First-principles data

bare Ru(0001) slab, reaction Ru(cymene)(chd) → C16H21Ru* + H* (by C-H scission; Ru(cymene)(chd) = (1,3-cyclohexadiene)(p-cymene)ruthenium) at a full inhibitor layer of acetylacetone (enol) (bound by Hacac → C5H7O2* + ½ H2; 2.5 per nm²), 1.57 nm² cell, gas at 10 Pa; transition-state theory on r2SCAN+rVV10 (remark: not checked against measurements; a by-product's leaving isn't counted; a spectator ligand has slipped on or left its metal; assumes that the H is carried off; other bonds change too; the inhibitors move aside, over an unknown barrier; with estimated vibrations); log10(net TOF / s⁻¹) at 150 °C, without competing reactions -12.1; log10(net TOF / s⁻¹) at 250 °C, without competing reactions -10.4; log10(net TOF / s⁻¹) at 350 °C, without competing reactions -9.1
a-SiO$_{2}$ with a surface OH coverage of 4.1 per nm², reaction Si(OH)(OtBu)3 → C12H27O4Si* + H* (by O-H scission, opening one of the surface's Si-O bonds; Si(OH)(OtBu)3 = tris(tert-butoxy)(hydroxy)silane), 1.45 nm² cell, gas at 10 Pa; transition-state theory on optB88-vdW//r2SCAN+rVV10 (remark: r2SCAN+rVV10 missed its lab check on sticking probabilities; one patch of a glass that a learned potential made; the product can fall back, so it assumes a further step that takes 1 s; the slab has a lower form); log10(net TOF / s⁻¹) at 150 °C, without competing reactions -2.2; log10(net TOF / s⁻¹) at 250 °C, without competing reactions -1.2; log10(net TOF / s⁻¹) at 350 °C, without competing reactions -2.4; log10(net TOF / s⁻¹) at 450 °C, without competing reactions -4.3
NH$_{2}$/NH$_{3}$-terminated AlN(0001), with NH$_{2}$ on 3/4 and NH$_{3}$ on 1/4 of the topmost Al atoms, reaction Mo(MeCp)(CO)2(NO) → Mo(MeCp)(CO)(NO)* + CO (Mo(MeCp)(CO)2(NO) = dicarbonyl(methylcyclopentadienyl)(nitrosyl)molybdenum), 1.00 nm² cell, gas at 10 Pa; transition-state theory on rev-vdW-DF2//r2SCAN+rVV10 (remark: this method missed its lab check on sticking probabilities; the polar slab has an unscreened field); log10(net TOF / s⁻¹) at 150 °C, without competing reactions -15.4; log10(net TOF / s⁻¹) at 250 °C, without competing reactions -12.6; log10(net TOF / s⁻¹) at 350 °C, without competing reactions -10.8; log10(net TOF / s⁻¹) at 450 °C, without competing reactions -9.4
clean TiN(100), reaction [C4H9O3P]H* + MoCl5 → [C4H9O3P]MoCl4* + HCl at a full inhibitor layer of butylphosphonic acid (bound by BuPO3H2 → PC4H10O3* + ½ H2; 5.6 per nm²), 1.78 nm² cell, gas at 10 Pa; transition-state theory on rev-vdW-DF2//r2SCAN+rVV10 (remark: not checked against measurements; from a constrained structure, not a true saddle; the adsorbed precursor is ionized, so this holds only at about one per cell; the final products' energy is unknown; with estimated vibrations); log10(net TOF / s⁻¹) at 250 °C, without competing reactions -54.9; log10(net TOF / s⁻¹) at 400 °C, without competing reactions -43.2; log10(net TOF / s⁻¹) at 550 °C, without competing reactions -35.7
a-Si$_{3}$N$_{4}$ surface bearing 4.3 NH$_{2}$ groups and 4.3 NH groups per nm², reaction [C2H3O2]* + Mo(C6H6)2 → [C2H3O2]Mo(C6H6)* + C6H6 at a full inhibitor layer of acetic acid (bound by AcOH + NH2* → C2H3O2* + NH3; 4.3 per nm²), less one molecule per cell,, 1.16 nm² cell, gas at 10 Pa; transition-state theory on ωB97M-V//r2SCAN+rVV10 (remark: not checked against measurements; a structure isn't fully relaxed; from a constrained structure, not a true saddle; its edge-sharing tetrahedra may be unusually reactive; one patch of a glass that a learned potential made; the separated products may be too high; the slab has a lower form; the true top may be higher; with estimated vibrations); log10(net TOF / s⁻¹) at 150 °C, without competing reactions 1.0; log10(net TOF / s⁻¹) at 250 °C, without competing reactions 0.8; log10(net TOF / s⁻¹) at 350 °C, without competing reactions 0.6
bare W(110) slab, reaction [C5H4N]* + Ru(EtCp)2 → EtCp* + [C5H4N]Ru(EtCp)* (Ru(EtCp)2 = bis(ethylcyclopentadienyl)ruthenium) at a full inhibitor layer of pyridine (bound by pyridine → C5H4N* + ½ H2; 4.7 per nm²), 1.48 nm² cell, gas at 10 Pa; transition-state theory on rev-vdW-DF2//r2SCAN+rVV10 (remark: not checked against measurements; from a constrained structure, not a true saddle; the final products' energy is unknown; with estimated vibrations); log10(net TOF / s⁻¹) at 150 °C, without competing reactions -63.3; log10(net TOF / s⁻¹) at 250 °C, without competing reactions -51.5; log10(net TOF / s⁻¹) at 350 °C, without competing reactions -43.5
bare Mo(110) slab, reaction [C5H7O2]* + Mo(MeCp)(CO)2(NO) → [C5H7O2]Mo(MeCp)(CO)(NO)* + CO (Mo(MeCp)(CO)2(NO) = dicarbonyl(methylcyclopentadienyl)(nitrosyl)molybdenum) at a full inhibitor layer of acetylacetone (enol) (bound by Hacac → C5H7O2* + ½ H2; 3.3 per nm²), 1.54 nm² cell, gas at 10 Pa; transition-state theory on rev-vdW-DF2//r2SCAN+rVV10 (remark: not checked against measurements; an unconfirmed saddle; with estimated vibrations); log10(net TOF / s⁻¹) at 150 °C, without competing reactions -28.9; log10(net TOF / s⁻¹) at 250 °C, without competing reactions -24.2; log10(net TOF / s⁻¹) at 350 °C, without competing reactions -21.0
amorphous WO3 with 4.1 OH per nm² (a model of tungsten's native oxide), reaction O-[C3H9Si]* + Ru(EtCp)2 → O-Ru(EtCp)* + [C3H9Si]EtCp (Ru(EtCp)2 = bis(ethylcyclopentadienyl)ruthenium) at a full inhibitor layer of (dimethylamino)trimethylsilane (bound by SiMe3(NMe2) + H* → SiC3H9* + C2H7N; 2.7 per nm²), 1.46 nm² cell, gas at 10 Pa; transition-state theory on r2SCAN+rVV10 (remark: not checked against measurements; from a constrained structure, not a true saddle; one patch of a glass that a learned potential made; the final products' energy is unknown; with estimated vibrations); log10(net TOF / s⁻¹) at 150 °C, without competing reactions -54.4; log10(net TOF / s⁻¹) at 250 °C, without competing reactions -44.2; log10(net TOF / s⁻¹) at 350 °C, without competing reactions -37.3
H-passivated Si(100)-2×1 with each dimer atom bonded to one H, reaction Si-H* + Ru(dmbd)(CO)3 → Si-Ru(CO)3(dmbd·H)* (Ru(dmbd)(CO)3 = tricarbonyl(2,3-dimethylbutadiene)ruthenium), 1.18 nm² cell, gas at 10 Pa; transition-state theory on rev-vdW-DF2//r2SCAN+rVV10 (remark: this method missed its lab check on sticking probabilities; the product can fall back, so it assumes a further step that takes 1 s; the saddle may be that of another motion); log10(net TOF / s⁻¹) at 150 °C, without competing reactions -13.3; log10(net TOF / s⁻¹) at 250 °C, without competing reactions -13.1; log10(net TOF / s⁻¹) at 350 °C, without competing reactions -13.2; log10(net TOF / s⁻¹) at 450 °C, without competing reactions -13.3
bare Cu(111) slab, reaction [C4H9O3P]H* + RuCp2 → [C4H9O3P]Ru(C5H5)* + CpH (RuCp2 = bis(cyclopentadienyl)ruthenium) at a full inhibitor layer of butylphosphonic acid (bound by BuPO3H2 → PC4H10O3* + ½ H2; 5.4 per nm²), less one molecule per cell,, 1.48 nm² cell, gas at 10 Pa; transition-state theory on rev-vdW-DF2//r2SCAN+rVV10 (remark: not checked against measurements; a higher saddle may lie on the way; from a constrained structure, not a true saddle; the product can fall back, so it assumes a further step that takes 1 s; the reference layer relaxed to a lower form; with estimated vibrations); log10(net TOF / s⁻¹) at 150 °C, without competing reactions -37.6; log10(net TOF / s⁻¹) at 250 °C, without competing reactions -30.1; log10(net TOF / s⁻¹) at 350 °C, without competing reactions -24.8
amorphous HfO2 with 6.7 OH per nm², reaction [C4H12NSi]* + Ru(tmm)(CO)3 → [C4H12NSi]Ru(tmm)(CO)2* + CO (Ru(tmm)(CO)3 = tricarbonyl(trimethylenemethane)ruthenium) at a full inhibitor layer of bis(dimethylamino)dimethylsilane (bound by SiMe2(NMe2)2 + H* → SiC4H12N* + C2H7N; 1.7 per nm²), less one molecule per cell,, 1.19 nm² cell, gas at 10 Pa; transition-state theory on HSE06-D3(BJ)//r2SCAN+rVV10 (remark: not checked against measurements; an unconfirmed saddle; one patch of a glass that a learned potential made; with estimated vibrations); log10(net TOF / s⁻¹) at 150 °C, without competing reactions -19.6; log10(net TOF / s⁻¹) at 250 °C, without competing reactions -15.8; log10(net TOF / s⁻¹) at 350 °C, without competing reactions -13.2
hydroxylated m-ZrO$_{2}$(-111) with 4.5 × 10¹⁴ bridging OH/cm², reaction [C5H13O2Si]* + HfCl4 → Cl* + [C5H13O2Si]HfCl3* at a full inhibitor layer of trimethoxy(propyl)silane (bound by Si(nPr)(OMe)3 + H* → SiC5H13O2* + CH4O; 2.3 per nm²), less one molecule per cell,, 1.33 nm² cell, gas at 10 Pa; transition-state theory on rev-vdW-DF2//r2SCAN+rVV10 (remark: not checked against measurements; other bonds change too; the product can fall back, so it assumes a further step that takes 1 s; with estimated vibrations); log10(net TOF / s⁻¹) at 150 °C, without competing reactions -24.6; log10(net TOF / s⁻¹) at 250 °C, without competing reactions -19.6; log10(net TOF / s⁻¹) at 350 °C, without competing reactions -16.5
a-Al$_{2}$O$_{3}$ with a surface OH coverage of 7.2 per nm², reaction O-H* + Mo(MeCp)(CO)2(NO) → O-Mo(CO)2(NO)* + MeCpH (Mo(MeCp)(CO)2(NO) = dicarbonyl(methylcyclopentadienyl)(nitrosyl)molybdenum) at a full inhibitor layer of bis(dimethylamino)dimethylsilane (bound by SiMe2(NMe2)2 + H* → SiC4H12N* + C2H7N; 1.8 per nm²), less one molecule per cell,, 1.11 nm² cell, gas at 10 Pa; transition-state theory on r2SCAN+rVV10 (remark: not checked against measurements; one patch of a glass that a learned potential made; the slab has a lower form; with estimated vibrations); log10(net TOF / s⁻¹) at 150 °C, without competing reactions -7.5; log10(net TOF / s⁻¹) at 250 °C, without competing reactions -6.5; log10(net TOF / s⁻¹) at 350 °C, without competing reactions -5.9
bare Co(0001) slab, reaction [C5H14NSi]* + MoO2Cl2 → Cl* + [C5H14NSi]MoO2Cl* at a full inhibitor layer of (dimethylamino)trimethylsilane (bound by SiMe3(NMe2) → SiC5H14N* + ½ H2; 2.0 per nm²), less one molecule per cell,, 1.47 nm² cell, gas at 10 Pa; transition-state theory on optB88-vdW//r2SCAN+rVV10 (remark: not checked against measurements; other bonds change too; the product can fall back, so it assumes a further step that takes 1 s; with estimated vibrations); log10(net TOF / s⁻¹) at 250 °C, without competing reactions 0.0; log10(net TOF / s⁻¹) at 400 °C, without competing reactions 0.0; log10(net TOF / s⁻¹) at 550 °C, without competing reactions 0.0
Cu$_{2}$O(100) surface bearing 5.6 bridging OH groups per nm², representing the native oxide of copper, reaction O-[C3H9Si]* + HfCl4 → O-HfCl3* + [C3H9Si]Cl at a full inhibitor layer of (dimethylamino)trimethylsilane (bound by SiMe3(NMe2) + H* → SiC3H9* + C2H7N; 2.8 per nm²), less one molecule per cell,, 1.43 nm² cell, gas at 10 Pa; transition-state theory on rev-vdW-DF2//r2SCAN+rVV10 (remark: not checked against measurements; with estimated vibrations); log10(net TOF / s⁻¹) at 150 °C, without competing reactions -12.7; log10(net TOF / s⁻¹) at 250 °C, without competing reactions -8.9; log10(net TOF / s⁻¹) at 350 °C, without competing reactions -7.6
Co native oxide surface model: wurtzite CoO(0001), 5.7 OH/nm², all bridging, reaction O-H* + SiMe3(NMe2) → O-SiMe3* + HNMe2 (SiMe3(NMe2) = (dimethylamino)trimethylsilane), 1.40 nm² cell, gas at 10 Pa; transition-state theory on HSE06-D3(BJ)//r2SCAN+rVV10 (remark: r2SCAN+rVV10 missed its lab check on sticking probabilities; a lower path may exist; the saddle may be that of another motion; with estimated vibrations); log10(net TOF / s⁻¹) at 150 °C, without competing reactions -7.9; log10(net TOF / s⁻¹) at 250 °C, without competing reactions -6.8; log10(net TOF / s⁻¹) at 350 °C, without competing reactions -6.1; log10(net TOF / s⁻¹) at 450 °C, without competing reactions -5.6